Computed values

With r2SCAN+U, we obtain for Fe$_{5}$Ho$_{3}$O$_{12}$ garnet a shear modulus μ of 78 GPa and a modulus of elasticity in tension of 204 GPa.